DFT results

Calculations on a (0 0 1)-oriented γ-lithium metaaluminate surface (6.3 Å film) with HSE06@PBE yield a computed smallest direct gap of 5.519 eV. With LDA, we obtain for a (0 1 0)-oriented monoclinic CrAlB$_{3}$ surface [Cm] (8.8 Å film) (remark: doubtful) a density of states within about 0.2 eV of the Fermi level of 0.406 states/eV per atom. Calculations on monoclinic BiSb$_{3}$Se$_{4}$Te$_{2}$ [Pm] with PBE+D3(BJ) (remark: doubtful: the gap is so narrow that the bands may be inverted) yield a hole mass (harmonic mean over directions) of 0.116 m_e. Calculations on a neutral Cu$_{i}$ center in tetragonal Ge$_{5}$SiN$_{8}$ [I$\bar{4}$] (28-atom cell, from the pure elements) with PBEsol yield a defect formation energy of 5.83 eV. Calculations on a (0 1 0)-oriented orthorhombic TiSnO$_{4}$ surface [Cmmm] (10.0 Å film) with PBEsol yield a mean distance to the nearest neighbour of 1.966 Å, a distance between the film's outermost nuclei of 8.997 Å and a shortest distance between two atoms of 1.849 Å. With optB86b-vdW, we obtain for a (1 1 0)-oriented cristobalite-like germanium diselenide surface [I$\bar{4}$2d] (6.1 Å film) (remark: doubtful: it includes the strain energy of another functional's geometry) a surface energy of 0.63 J/m2. With r2SCAN, we obtain for a neutral Se-on-Cd antisite (next to 3 Se and 1 Te) in Cd3Se2Te [Cmc21] (36-atom cell) a computed widest gap near the Fermi level of 1.005 eV and a computed gap between filled and empty levels of 1.005 eV. Calculations on a 2D form of monoclinic Bi$_{3}$SbSe$_{3}$Te$_{3}$ [Pm] (1 layer) with PET-OMAD-S+D3(BJ) (machine-learned potential) yield an energy of formation of -0.14 eV/atom. Calculations on monoclinic GaB$_{3}$N$_{3}$As [Cm] with r2SCAN yield a hole mass (harmonic mean over directions) of 0.365 m_e. With PBEsol, we obtain for fcc gold a bulk modulus of 175 GPa. Measurements on it find a bulk modulus of 166 GPa (approximate). With PET-OMat-S+D3(BJ) (machine-learned potential), we obtain for monoclinic PbCd$_{5}$Se$_{3}$S$_{2}$Te [Cm] a highest zone-centre vibration of the computed cell of 268.1 cm⁻¹ and an energy of mixing from PbCd5Se5Te and PbCd5S5Te in the Cm structure of 6.189 meV/atom. With LDA, we obtain for the (1 0 0) facet of tetragonal tetrapalladium sulfide (Pd$_{4}$S) [P$\bar{4}$2$_{1}$c] (10.1 Å film) a surface energy of 1.87 J/m2. With LDA, we obtain for the (100) surface of TiNb2Al9 [C2/m] (6.8 Å film) a mean distance to the nearest neighbour of 2.636 Å, a distance between the film's outermost nuclei of 4.887 Å and a shortest distance between two atoms of 2.604 Å. With PBEsol, we obtain for a (1 1 1)-oriented cubic Co$_{3}$Al surface [Pm$\bar{3}$m] (4.1 Å film) a computed band gap of 0.00 eV. With r2SCAN, we obtain for a (1 0 0)-oriented θ-aluminium oxide surface (22.9 Å film) (remark: doubtful: it includes the strain energy of another functional's geometry) a surface energy of 0.83 J/m2. As measured, Al2O3 (phase not stated) has a mean surface energy of 0.905 J/m² (face). Calculations on Li substituting for Mg in MgSiN2 [R-3m] (1 in 7) with r2SCAN yield a substitution energy of 1.69 eV. With LDA, we obtain for trigonal Ga$_{4}$Al$_{2}$N$_{3}$As$_{3}$ [P3m1] a density of states within about 0.4 eV of the Fermi level of 0.084 states/eV per atom. With MS2, we obtain for a (0001)-oriented hcp copper surface (22.7 Å film) (remark: doubtful: it includes the strain energy of another functional's geometry) a surface energy of 1.70 J/m2. In experiments on Cu (Fm-3m), the mean surface energy is 1.7 J/m² (approximate, solid-vapour). Calculations on the (110) surface of AgNiCuAl [P4mm] (4.1 Å film) with r2SCAN yield a work function of 4.40 eV. With PBEsol, we obtain for a sheet of Al2SeS [R3m] (2 layers) (remark: doubtful) an ionization energy of 5.77 eV. With r²SCAN0, we obtain for a Te_{Cl} center in caesium hexachloroplatinate [Fm-3m, No. 225] (1 in 24) a computed gap between filled and empty levels of 2.061 eV, a net spin moment of the cell of 1 μB and a largest spin moment on one atom of 0.540 μB. Calculations on a Ge$_{Mn}$ center in a sheet of MnBi$_{2}$Te$_{4}$ (1 in 4) with LDA yield a net spin moment of the cell of 15 μB and a largest spin moment on one atom of 4.272 μB. Calculations on Cu3Au-type Pt$_{3}$Zn with PBE (remark: doubtful) yield a mean Fermi velocity of 4.108 10⁵ m/s. With PET-OMat-S+D3(BJ) (machine-learned potential), we obtain for a neutral S$_{i}$ center in trigonal Mo$_{2}$SSe$_{3}$ [P3m1] (24-atom cell, from the pure elements) a defect formation energy of 2.45 eV. With PBEsol, we obtain for orthorhombic Pb$_{3}$ZrHf$_{2}$O$_{9}$ [Amm2] a hole mass (harmonic mean over directions) of 0.572 m_e. With PET-OMAD-S (machine-learned potential), we obtain for monoclinic AlIn$_{3}$P$_{2}$AsSb [Cm] an energy of formation of -0.18 eV/atom. Calculations on zinc-blende tin carbide [F$\bar{4}$3m] with MACE-MPA-0 (machine-learned potential) yield a Poisson's ratio (Hill average) of 0.339, a longitudinal speed of sound in a polycrystal of 5.416 km/s, a transverse speed of sound in a polycrystal of 2.673 km/s and an elastic Debye temperature of 354.0 K. Calculations on TaNbCN [Cm] with PBE yield an energy of formation of -0.72 eV/atom. With r²SCAN+D3(BJ), we obtain for trigonal PbGeP$_{2}$ [P3m1] a volume of 27.2 Å³/atom. With PBE, we obtain for CdZn4Se5 [R3m] a lattice constant a of 4.107 Å, a lattice constant c of 50.62 Å, a density of 5.180 g/cm³, a mean distance to the nearest neighbour of 2.493 Å and a shortest distance between two atoms of 2.470 Å. Calculations on a (1 1 0)-oriented tetragonal MgZrRuIn surface [P4mm] (11.6 Å film) with optB88-vdW yield a computed band gap of 0.00 eV. With PBE, we obtain for a (0 0 1)-oriented monoclinic RbBSe$_{3}$ surface [P2$_{1}$/c] (8.9 Å film) an electron affinity of 2.58 eV.